Simulation summary

| Compound | System | Method | Height of B relative to the top atomic plane of the clean surface [Å] | Nearest B–Si separation [Å] | Nearest B–Sc separation [Å] | Bader charge of the boron atom [e] |
|---|---|---|---|---|---|---|
| transition state for B penetration into the Sc-terminated ScSi(010) surface | axes c < a < b, 1.7 B atoms/nm², between its most stable site on the surface and that up to 2.15 Å deep | rev-vdW-DF2 | -0.13 | 1.91 | 2.20 | -2.11 |